## HfTa3WC5 [I4mm]
DFT (r2SCAN) results
volume: 11.2 Å³/atom